hexagonal TlNiF3 was studied in r2SCAN+U, where its highest phonon frequency equals 508 cm-1, its mean phonon frequency equals 209 cm-1, its Debye temperature of the mean phonon frequency equals 400 K, its widest phonon gap equals 32 cm-1, its zero point energy equals 38.8 meV/atom and its isochoric specific heat at 298 K equals 0.350 J/(g K). TiBr2 (P-3m1) was studied in r2SCAN+U+rVV10 (remark: without LO-TO splitting), where its highest zone-center phonon frequency equals 236 cm⁻¹.